Compound & Space group & System & Theory & Remark & Result \\
\hline
amorphous SiO2 with 4.1 OH/nm² & - & reaction O-H* + Hf(MeCp)2Me(OMe) → O-Hf(MeCp)2(OMe)* + CH4 (Hf(MeCp)2Me(OMe) = methoxo(methyl)bis(methylcyclopentadienyl)hafnium) at a full inhibitor layer of trimethoxy(propyl)silane (bound by Si(nPr)(OMe)3 + H* → SiC5H13O2* + CH4O; 2.8 per nm²), less one molecule per cell,, slab cell with a surface area of 1.45 nm² & rev-vdW-DF2//r²SCAN+rVV10 & not checked against measurements; a spectator ligand has slipped on or left its metal; one patch of a glass that a learned potential made; the slab has a lower form & reaction energy (from the separated reactants to the adsorbed products) -1.23 eV \\
(110) surface of silicon with every outermost atom terminated by a single hydrogen atom & - & etch step (*Si)SiF3 + HF(g) + HF(g) → *SiH + HF(g) + SiF4(g) (HF breaking the last Si-Si back bond, with a second HF as the proton's relay; once the site has reacted with 2 HF), 1.25 nm² slab model & transition-state theory on rev-vdW-DF2//r²SCAN+rVV10 & r2SCAN+rVV10 missed its lab check on barriers & log10 of the rate constant of crossing the barrier in s⁻¹ (from the adsorbed state, 25 °C) -15.4; log10 of the rate constant of crossing the barrier in s⁻¹ (from the adsorbed state, 250 °C) -3.1; log10 of the rate constant of crossing the barrier in s⁻¹ (from the adsorbed state, 600 °C) 3.6 \\
anatase polymorph of TiO2 with 1 Ga and 1 P incorporated substitutionally at Ti sites for every 16 formula units & - & most stable of the configurations tested, unstressed, P1 space group, axes in the ideal anatase setting with a ≤ b & DFT-LDA & not checked against measurements & lattice constant a 3.694 Å; lattice constant b 3.760 Å; lattice constant c 9.576 Å; volume per formula unit 33.26 Å³; largest deviation of a cell angle from 90° 0.2 degrees \\
hydrogenated amorphous silicon carbonitride (a-SiCN:H, 21 at.% H, Si46N32C26H28 cell) & - & one HF molecule, one cell's permeation bottleneck, transition state, inside a 10 Si/4 C/6 N ring, center 2.23 Å from the nearest original glass atom position, tightest contact 2.03 Å from H to H & r²SCAN+rVV10 & the glass is a bond-switching model; for the intact gas, which may also react with the glass & harmonic wavenumber of the guest with the glass held still (highest mode) 3810 cm-1; harmonic wavenumber of the guest with the glass held still (2nd highest mode) 450 cm-1; harmonic wavenumber of the guest with the glass held still (3rd highest mode) 280 cm-1; harmonic wavenumber of the guest with the glass held still (4th highest mode) 150 cm-1; harmonic wavenumber of the guest with the glass held still (5th highest mode) 60 cm-1 \\
amorphous In-Ga-Zn oxide (In:Ga:Zn = 5:1:6) & - & Zn atom (bonded to 4 O at 1.92 to 2.00 Å), defect-free, quenched sample 2 & r²SCAN with semicore states & such values missed their lab check; a learned potential made the glass & quadrupole coupling C_Q of ⁶⁷Zn 10.9 MHz \\
α-GeSe & Pnma & interstitial F, with the pure elements as reservoirs & rev-vdW-DF2 with HSE06 band edges & a lower state may be missing; not checked against measurements & formation energy with Fermi level in mid gap -2.16 eV; most stable charge with Fermi level in mid gap 1 e \\
amorphous Si3N4 bearing 4.3 NH2 groups and 4.3 NH groups per square nanometer & - & F atom (in HF, which has no bond to the surface; bonded to H; accepting an H bond from N, donating an H bond to F) of reacted NF3 (split into N2 (with N from the slab, with no bond to the surface), 2 × F (on Si) and HF (with H from the slab, with no bond to the surface)), surface coverage 0.86 nm⁻² & PBEsol ΔSCF on r²SCAN+rVV10 geometries & not checked against measurements; one small patch, and a learned potential made the glass; the surface is metastable, as it has a lower form; other products may be lower & core-level F 1s binding-energy shift (relative to F bonded to N in gaseous NF3) -4.55 eV \\
gaseous RhI2 & - & - & ωB97M-V//PBE0-D3(BJ) & a ground state's spin is unsure & ground-state spin multiplicity 4 \\
gaseous MnO3Cl & - & name: chlorotrioxomanganese & CCSD(T)//ωB97X-D3(BJ) & not checked against measurements; a large triples correction; spin-contaminated & vertical electron affinity 2.80 eV; adiabatic electron affinity 3.02 eV \\
the reaction SiH3* → SiH2* + H* on Mo(321) & - & - & harmonic transition-state theory on rev-vdW-DF2 & this method missed its lab check on barriers & log10 of the forward rate constant in s⁻¹ (200 °C) 12.8; log10 of the forward rate constant in s⁻¹ (300 °C) 12.9; log10 of the forward rate constant in s⁻¹ (400 °C) 13.0; log10 of the backward rate constant in s⁻¹ (300 °C, per site at unit coverages) 8.3 \\
bare TiN(100) & - & surface N atom (bonded to 5 Ti, and to Si of the adsorbate; 0.2 Å above the adsorbate-free surface's top heavy atom) beside intact adsorbed SiH(NMe2)3, coverage 0.86 per nm² & r²SCAN on r²SCAN+rVV10 geometries & - & Bader charge of N (ground state) -2.02 e; Bader charge of N (with the core hole, counting its charge) -1.63 e \\
hydrogenated amorphous silicon carbide (a-SiC:H, 42 at.% H, Si40C44H60 cell) & - & reaction Si-H + HCl → Si-Cl + H2 of one molecule with one Si-H bond, scissile bond 1.49 Å, one site picked for a low-lying TS, Si reaction center bound to 1 H and 3 C, departing H bound to 1 Si & r²SCAN+rVV10 & not checked against measurements; the glass is a bond-switching model & energy of the molecule beside the bond before it reacts (relative to the free gas and the empty glass) -0.18 eV \\